Calculated properties

HSE06+D3(BJ) gives C11H7N [P21] ((001) biaxial strain, ε = +1.5%) a theoretical energy gap of 3.41 eV.
PBEsol predicts that Sr4CrFeO6 [C2/m] (-0.8% uniaxial strain along [001]) has a theoretical energy gap of 0.00 eV.
MS-PBEl gives PdInSn [R3m] a theoretical energy gap of 0.00 eV.
HSE06 predicts that Mo2AuSe4 [Fd-3m] (same cell size and shape as Cr2AuSe4) has a theoretical energy gap of 0.00 eV.
optB88-vdW gives MnPtNi2 [P4/mmm] a theoretical energy gap of 0.00 eV.
PBEsol gives CaAg6Ge2 [P4/mmm] ((001) biaxial strain, ε = -2%) a theoretical energy gap of 0.00 eV.
TASK predicts that InGaB4As6 [Cm] (-3% axial strain in the [001] direction) has a theoretical energy gap of 0.62 eV.
TPSS gives Mg2SnCdSe4 [C2/m] (on the lattice of Mg2SnZnSe4) a theoretical energy gap of 0.34 eV.
DD-RSH-CAM gives alpha-KrF2 (at 2 GPa) a theoretical energy gap of 8.39 eV.
HSE03 predicts that MgIn2Se4 [R-3m] has a theoretical energy gap of 1.16 eV.
r2SCAN+rVV10 predicts that C [R-3m] (+0.5% axial strain in the [0001] direction) has a theoretical energy gap of 0.00 eV. When unstrained C (diamond, Fd-3m) is measured, the band gap is 5.33 eV.
r2SCAN predicts that SrP3 [C2/m] (at 2 GPa) has a theoretical energy gap of 0.00 eV.
vdW-DF predicts that AgRu7 [Fm-3m] (on the lattice of AgAl7) has a theoretical energy gap of 0.00 eV.
SOGGA predicts that Sc4SbTe2Se [I4/mmm] has a theoretical energy gap of 0.00 eV.
r2SCAN gives SnGaSiN3 [Cc] a theoretical energy gap of 2.25 eV.
HSE06 gives Cd2GeSiAs4 [P1] a theoretical energy gap of 0.00 eV.
PBEsol gives Pb3SnSe4 [I4/mmm] a theoretical energy gap of 0.00 eV.
HSEsol predicts that InAl5P2As4 [Cm] has a theoretical energy gap of 1.85 eV.
LAK predicts that Pt5CuP [P4/mmm] (+1.2% axial strain in the [100] direction) has a theoretical energy gap of 0.00 eV.
r2SCAN gives SnO [Pmn21] (+5.4% shear, axes [001] and [010]) a theoretical energy gap of 1.62 eV. As measured, unstrained SnO (P4/nmm) has a band gap of 0.7 eV.
LDA gives C16H10HgN4O2 [P-1] a theoretical energy gap of 1.96 eV.
r2SCAN gives Mg4La4Al3CdIn4 [P-43m] a theoretical energy gap of 0.00 eV.
evGW0@r2SCAN predicts that HfZr2GeO8 [I4/mmm] has a theoretical energy gap of 0.92 eV.
HSE06 predicts that Ta3NbO10 [Cm] (at 8 GPa) (remark: doubtful: the cell's symmetry or starting geometry may have kept it from a lower structure) has a theoretical energy gap of 4.00 eV.
HSE06 predicts that Ti2InGa [P4/mmm] has a theoretical energy gap of 0.00 eV.
DSH predicts that K2UO4 [I4/mmm] (+3% biaxial (100) strain at constant perpendicular cell length) has a theoretical energy gap of 6.23 eV.
evGW@r2SCAN gives Sc2SSe2 [C2/m] a theoretical energy gap of 2.46 eV.
HSE06 predicts that Y2S3 [Fddd] ((001) biaxial strain, ε = -1%) has a theoretical energy gap of 2.65 eV. Experiment gives unstrained Y2S3 (monoclinic, P21/m) a band gap of 2.58 eV.
LDA gives CaGaPb [P63/mmc] a theoretical energy gap of 0.00 eV.
DD-r2SCANH predicts that C6H8O4 [P1] (at 1 GPa) has a theoretical energy gap of 6.90 eV.
PBEsol+D3(BJ) gives CaCu2Al [R-3m] a theoretical energy gap of 0.00 eV.
HSE06+D3 gives CSe2 [P42/mnm] a theoretical energy gap of 3.28 eV.